First-principles data

Calculations on MgVO2 in R-3m with derived from the RPA on the spins' coupling (on r²SCAN+U's orbitals) yield a ΔE_RPA = E(FM) − E(lowest antiparallel order) of 253 meV per magnetic atom.